DFT results

Formula & Symmetry & Case & Functional & Remark & Result \\
\hline
bare copper(111) & - & reaction [CH3S]* + HfCl4 → Cl* + [CH3S]HfCl3 at a full inhibitor layer of methanethiol (bound by MeSH → CH3S* + ½ H2; 6.1 per nm²), 1.48 nm² supercell & r2SCAN+rVV10 & not checked against measurements; from a constrained structure, not a true saddle & transition-state energy relative to the separated reactants -0.46 eV; activation barrier from the adsorbed state 0.57 eV \\
amorphous InGaZnO4 of low density (5.53 g/cm³) & - & Zn atom (bonded to 4 O at 1.94 to 2.16 Å), defect-free, quenched sample 4 & DFT (r2SCAN) & such values missed their lab check; a learned potential made the glass & ⁶⁷Zn quadrupolar coupling constant C_Q -22.0 MHz; asymmetry ηQ of the quadrupole coupling tensor 0.77 \\
bare Ru(0001) & - & (1-ethyl-1,4-cyclohexadiene)(ethylbenzene)ruthenium adsorbed on a full inhibitor layer of ethanol (bound by EtOH → C2H5O* + ½ H2; 5.7 per nm²), less one molecule per cell,, 1.57 nm² cell & r2SCAN+rVV10 & not checked against measurements; the inhibitors move aside, over an unknown barrier & molecular ΔE_ads (negative for binding) -0.66 eV \\
Rh & Fm-3m & unsupported nanowire of diameter 0.43 nm with its axis along [100], made, 4 atoms per unit cell & DFT (r2SCAN) & not checked against measurements; magnetic here, unlike the bulk, perhaps spuriously & formation energy per atom relative to the parent bulk crystal at 0 K 2.227 eV atom⁻¹; (E − E_bulk)/A at 0 K (A the nominal surface area) 2.78 J m-2 \\
amorphous phase of In-Ga-Zn-O with 3:1:1 cation stoichiometry & - & In atom (with a share of the trapped electrons; neighbours O at 2.14, 2.17, 2.20 and 2.34 Å; nearest metal Ga at 2.73 Å; 1.45 Å from the defect) at an O vacancy (charge 0; the missing O was bonded to 2 In, 1 Ga and 1 Zn; nearest metals In at 1.4 Å, Ga at 1.7 Å, Zn at 2.5 Å, In at 2.5 Å and In at 3.7 Å) & HSE06 on r2SCAN geometries & such values missed their lab check, which had only other elements; a learned potential made the glass & indium-115 quadrupolar coupling C_Q -169 MHz; asymmetry ηQ of the quadrupole coupling tensor 0.33 \\
amorphous phase of In-Ga-Zn-O with 5:1:3 cation stoichiometry & - & In atom (with a share of the trapped electrons; neighbours O at 2.17, 2.21, 2.30, 2.34 and 2.39 Å; nearest metal Zn at 3.11 Å; 2.78 Å from the defect) at interstitial H (charge -1; as a hydroxyl; nearest metals Zn at 2.4 Å, In at 2.6 Å, In at 2.7 Å, In at 2.7 Å and In at 2.8 Å) & LAK on r2SCAN geometries & such values missed their lab check, which had only other elements; a learned potential made the glass; it may ionize in a larger cell; metals trap two of the electrons, and in HSE06 such forms are almost never as stable as charge +1 & indium-115 quadrupolar coupling C_Q -208 MHz; asymmetry ηQ of the quadrupole coupling tensor 0.40 \\
AlMe3 on H-terminated Ge(100)-(2×1) with one H per dimer atom & - & molecularly adsorbed at 0.78 per nm² & r2SCAN+rVV10 & not checked against measurements & E(adsorbate/surface) − E(surface) − ½E(Al2Me6) -0.02 eV \\
gaseous InMe3(py) & - & name: trimethyl(pyridine)indium & ωB97M-V//ωB97X-D3(BJ) & not checked against measurements & vertical ionization energy 8.20 eV; AIE 7.17 eV; EA_vert 0.05 eV; electron affinity (adiabatic) 0.54 eV; anion vertical detachment energy 0.80 eV \\
gaseous TiO(OH)2 & - & name: dihydroxooxotitanium & ωB97X-D3(BJ) & - & ZPVE 0.805 eV; lowest harmonic frequency 57 1/cm; maximum harmonic wavenumber ν̃_max 3940 1/cm \\
clean (110) surface of tungsten & - & Cl atom (in Cl3W; bonded to W, and to 2 W of the surface) of reacted WCl5 (split into Cl3W (on W) and 2 × Cl (on W)), coverage 0.88 × 10¹⁴ cm⁻² & PBEsol ΔSCF on r2SCAN+rVV10 geometries & not checked against measurements; other products may be lower & chemical shift of the chlorine 2p3/2 binding energy relative to chlorine bonded to hydrogen in HCl vapour, corrected by adding the work function of the adsorbate-free surface -2.89 eV \\
CoHCl2 → CoCl2 + H (gas phase) & - & - & r2SCAN-D4//ωB97X-D3(BJ) & not checked against measurements & bond dissociation energy (BDE) at 0 K 1.57 eV \\
dissociative ionization channel e⁻ + P(CF3)2 → P(CF3)⁺ + CF3 + 2e⁻ (gas phase, rearranged cation) & - & - & PBE0-D3(BJ)//ωB97X-D3(BJ) & not checked against measurements & thermodynamic energy threshold E_thr at 0 K 10.85 eV \\
CsCl-type RuAl(211) with a flat, clean surface & - & primitive surface cell & DFT (r2SCAN) & not checked against measurements & proportion of electrons scattered into another band on reflection 0.41 \\
monoclinic ZrO2 & P21/c & Hf on Zr's site next to interstitial H, charge -1, C1 symmetry, local vibrational mode: the 2nd highest of 3 & RPBE at r2SCAN's lattice & - & harmonic vibrational frequency 1327 1/cm \\
CO2 adsorbed on amorphous Si3N4 with 4.3 NH2 and 4.3 NH per nm² & - & coverage 0.86 per nm², reacted: CH2NO2 (with NH2 from the surface, on Si) & HSE06-D3//r2SCAN+rVV10 & not checked against measurements; one small patch, and a learned potential made the glass; the surface is metastable, as it has a lower form; other products may be lower & reaction energy for chemisorption from the gas, with reaction at the surface (negative = exothermic) -0.80 eV \\
gaseous Mo(NH3) & - & name: amminemolybdenum & ωB97M-V//ωB97X-D3(BJ) & not checked against measurements; a ground state's spin is unsure & vertical ionization energy 5.42 eV; AIE 5.26 eV; EA_vert 0.30 eV \\
amorphous TiO2 with 4.1×10¹⁴ OH/cm² & - & tricarbonyl(trimethylenemethane)ruthenium adsorbed on a full inhibitor layer of pyridine (bound by pyridine + H* → C5H6N*; 1.4 per nm²), lateral cell area 1.46 nm², under 10 Pa of gas & transition-state theory on HSE06-D3(BJ)//r2SCAN+rVV10 & not checked against measurements; one patch of a glass that a learned potential made; the reference layer relaxed to a lower form; with estimated vibrations & log₁₀ of the equilibrium fractional surface coverage of the undissociated molecule at 250 °C, reactions excluded -6.4 \\
amorphous In-Ga-O with In:Ga = 1:1 & - & In atom (bonded to 6 O; 3.30 Å from the defect) at interstitial H (charge -1; as a hydroxyl; nearest metals Ga at 2.5 Å, In at 2.6 Å, In at 2.8 Å, In at 2.9 Å and In at 3.0 Å) & HSE06 on r2SCAN geometries & such values missed their lab check, which had only other elements; a learned potential made the glass; metals trap two of the electrons, and in HSE06 such forms are almost never as stable as charge +1; includes a lasting rearrangement of the glass & indium-115 quadrupolar coupling C_Q -97 MHz \\
unimolecular gas-phase decomposition of Mo(CO)3 to Mo(CO)2 + CO & - & - & r2SCAN-D4//ωB97X-D3(BJ) & not checked against measurements; a ground state's spin is unsure & bond dissociation energy (BDE) at 0 K 2.80 eV \\
Mg/Hf co-substituted AlN in the layered hexagonal phase, kept flat, with cation-site fractions of 25% and 25%, respectively & - & zero stress, one Al24Mg12Hf12N48 special quasirandom structure (SQS) & r2SCAN+rVV10 & - & effective coordination number of nitrogen 4.5; mean bond length around N 2.033 angstrom \\
Al on Ga's site near the interface of amorphous SiO2 on amorphous InGaZnO4 & - & 6.4 Å into the amorphous InGaZnO4 from interface 1 & TASK & one site in one model; shallow levels aren't counted & stable charge q between the valence and conduction band edges of a-InGaZnO4 0.00 e \\
a (001) superlattice of anatase TiO2 and SiO2 & - & 1 and 1 cation planes in turn, stress-free, space group I-4m2, the ideal anatase cell's axes a ≤ b, single domain at 0 K and fixed strain & DFT (LDA) & the same calculation in r2SCAN+rVV10 missed its lab check & average static dielectric constant 13.9; static k value (out of plane) 11.7; static k-value in the a direction 14.9; static permittivity in the b direction 14.9; c-axis static dielectric constant 11.7 \\
an O vacancy with added N near the interface of amorphous Al2O3 on amorphous InGaZnO4 & - & 0.4 Å into the amorphous Al2O3 from interface 2 & hybrid DFT (HSE06) & one site in one model; includes a wider rearrangement of the stack; not checked against measurements & nitrogen binding energy (positive when bound, relative to the free atom) for a charge-conserving reaction at q = +1 4.16 eV \\
isolated Cu adatom on 2 ML of pseudomorphic Rh on Ir(111) & - & - & DFT (PBEsol) & the same calculation in r2SCAN+rVV10 missed its lab check on metal adatoms; the added element's arrangement is assumed & adatom adsorption energy, E_ads = E(slab+atom) − E(slab) − E(atom) -3.478 eV \\